When orthorhombic TiAg (space group Pmma) (+1.2% biaxial strain parallel to (010)) is calculated with LDA+SOC, the electronic DOS in a window of about ±0.2 eV centered on the Fermi energy is 1.493 states/eV per atom, the largest atomic spin magnetic moment is 0.261 μB and the maximum absolute local orbital moment is 0.003 μB.

When orthorhombic AgAl5 (space group Pmmm) is calculated with DFT (LDA), the electronic DOS in a window of about ±0.2 eV centered on the Fermi energy is 0.374 states/eV per atom.

When hexagonal mercury(II) oxide (space group P63mc) (same cell size and shape as CdO) is calculated with DFT (r2SCAN), the electronic DOS in a window of about ±0.2 eV centered on the Fermi energy is 0.073 states/eV per atom.

When hexagonal Ta4SiC2As (space group P-6m2) is calculated with hybrid DFT (HSE06), the electronic DOS in a window of about ±0.2 eV centered on the Fermi energy is 0.185 states/eV per atom.

When tetragonal MgV2Rh3 (space group P4/mmm) (same cell size and shape as MgTi2Rh3) is calculated with DFT (r2SCAN), the electronic DOS in a window of about ±0.2 eV centered on the Fermi energy is 0.867 states/eV per atom, the electron spin polarization in an energy window around E_F is 85.29 %, the largest atomic spin magnetic moment is 1.277 μB, the direction-averaged Drude plasma frequency is 3.010 eV, the Drude ħω_p (ab-plane component) is 3.404 eV and the Drude plasma energy ħω_p along the c axis is 2.000 eV.

We ran DFT (r2SCAN) on Nb3CN2 (space group Amm2) and found that its electronic DOS in a window of about ±0.2 eV centered on the Fermi energy is 0.236 states/eV per atom.

When tetragonal Ti3Pt2Al (space group P4/mmm) is calculated with r2SCAN+SOC, the electronic DOS in a window of about ±0.2 eV centered on the Fermi energy is 1.014 states/eV per atom.

We ran DFT (LDA) on orthorhombic ZnAl3 (space group Cmmm) and found that its electronic DOS in a window of about ±0.2 eV centered on the Fermi energy is 0.337 states/eV per atom and its average band velocity magnitude at E_F is 12.06 10⁵ m/s.

When tetragonal Sc3NiAu2 (space group P4/mmm) is calculated with MGGAC, the electronic DOS in a window of about ±0.2 eV centered on the Fermi energy is 0.677 states/eV per atom.

We ran DFT (r2SCAN) on trigonal Co2Sn2Ge (space group P-3m1) (same cell size and shape as Co2Al2Ge) and found that its electronic DOS in a window of about ±0.2 eV centered on the Fermi energy is 0.322 states/eV per atom.

We ran PBEsol+SOC on orthorhombic manganese aluminum (space group Cmcm) and found that its electronic DOS in a window of about ±0.2 eV centered on the Fermi energy is 0.570 states/eV per atom, its largest atomic spin magnetic moment is 2.697 μB and its maximum absolute local orbital moment is 0.019 μB. In the lab, MnAl (τ, P4/mmm) shows an ordered moment of 1.94 μB (for Mn).

We ran DFT (LDA) on TaAg3Zn2 (space group P4/mmm) and found that its electronic DOS in a window of about ±0.2 eV centered on the Fermi energy is 0.408 states/eV per atom.